DFT results

We ran PET-MAD-S 1.6 (machine-learned potential) on SrMgZn4 [P6/mmm, no. 191] and found that its formation energy per atom is -0.28 eV atom⁻¹.

When OsOBr2 [Immm, no. 71] is calculated with rVV10, the formation energy per atom is -0.76 eV atom⁻¹.